aluminum-doped HfO₂ in the polar Pca2_1 phase, Al on 12.5% of cation sites with compensating V_O on 3.12% of O sites, (111) film at 0% biaxial strain, one quasi-random Hf28Al4O62 cell, single domain, axis 1 the long one and 3 along the polarization as counted from fluorite by r2SCAN+rVV10 (remark: not checked against measurements; a more distorted form of the stress-free polar phase is lower) => d33,f (clamped film, out-of-plane) -5.45 pm/V
H₂S on clean NiSi(010) (Pnma setting, b the shortest axis), coverage 0.89 per nm², intact by r2SCAN+rVV10 (remark: the thin slab distorts; the surface is metastable, as it has a lower form; at best metastable, as a reacted form is lower in r2SCAN+rVV10; a bond of the surface opens) => net Bader charge of the adsorbate 0.02 e, adsorbate-induced work-function shift, Δφ -0.68 eV
the reaction NH3* + F* → NH2* + HF* on Ir(211) by harmonic transition-state theory on rev-vdW-DF2 (remark: this method missed its lab check on barriers) => log₁₀(k_−1/s⁻¹), reverse step, per site with θ = 1 for each reacting adsorbate, T = 300 °C 7.4
hexagonal Co (P6₃/mmc), under a constant hydrostatic pressure of 8 GPa, in tension along [2-1-10], other stresses relaxed, stress and strain counted from the hydrostatic state by RPBE (remark: not checked against measurements; the functionals may not fail in the same way) => ideal tensile strength (ITS, first local maximum in true stress) 10.6 GPa, engineering tensile strain at peak stress 7.5 %